compound & symmetry & functional & result \\
\hline
La2Ir3ZnSn4 & P-4m2 & r²SCAN & density of states at the Fermi energy including spin-orbit interaction 0.60 per eV per atom \\
Co1 Ir2 Rh2 & Immm & r²SCAN & magnitude of m$_{s}$(Co) with SOC 1.90 μB; magnitude of m$_{s}$(Ir) with SOC 0.16 μB \\
AgPtO3 & Fd-3m & r²SCAN & real part of the dielectric function at 633 nm 4.1; imaginary permittivity ε″ at 633 nm 2.2 \\
Br6 K1 Na1 Pb2 & R3 & r2SCAN+rVV10 & mean energy of the filled bromine 4p states measured from the valence band edge -1.84 eV \\
Co3 Ga2 Gd1 & P6/mmm & r²SCAN & net magnetic moment μ 0.66 μ_B/atom \\
Ca2 Pb1 S4 Sr1 & Imma & r2SCAN+rVV10 & average QTAIM atomic volume of Sr 18.4 Å^3; average QTAIM atomic volume of Ca 13.5 Å^3; average QTAIM atomic volume of Pb 24.3 Å^3; average QTAIM atomic volume of S 32.3 Å^3 \\
Br5 K2 La1 & Pnma & r2SCAN+rVV10 & average QTAIM atomic volume of K 21.2 Å^3; average QTAIM atomic volume of La 21.4 Å^3; average QTAIM atomic volume of Br 38.2 Å^3 \\
C12H8CuIN4 & P-1 & r2SCAN+rVV10 & minimum C–H interatomic distance 1.08 Å; minimum C–N interatomic distance 1.16 Å; minimum C–C interatomic distance 1.38 Å; minimum Cu–N interatomic distance 2.01 Å; minimum Cu–I interatomic distance 2.63 Å \\